Calculated properties

Ag$_{9}$AuSn$_{4}$ (space group P1, No. 1), middle pair / PBEsol / density of states within about 0.4 eV of the Fermi level: 0.305 states/eV per atom / interaction energy of the pair (negative for attraction): -0.005 eV
BaLa$_{2}$Se$_{3}$ (space group P$\bar{3}$m1, No. 164) / r2SCAN / density of states within about 0.4 eV of the Fermi level: 0.459 states/eV per atom
PbSeSnTe (space group Pmm2, No. 25) / PET-OMAD-S (machine-learned potential) / volume: 29.9 Å³ per atom
SZr$_{2}$ (space group P$\bar{3}$m1, No. 164), point defect Cl$_{\mathrm{S}}$, site fraction 1/9 / HSE06 / density of states within about 0.4 eV of the Fermi level: 0.355 states/eV per atom